According to HSE06, Sn on B's site beside O on N's site in free-standing monolayer h-BN (remark: such sites, shapes and spins missed their lab check) has a shortest Sn–N bond length, charge state 0 of 2.07 Å, a Bader charge of the Sn atom in charge state 0 of 1.26 e, a shortest O–B bond length, charge state 0 of 1.41 Å, a Bader charge of the O atom in charge state 0 of -1.62 e, a net spin magnetic moment (q = -1) of 1 μB and a shortest Sn–N bond length, charge state -1 of 2.15 Å.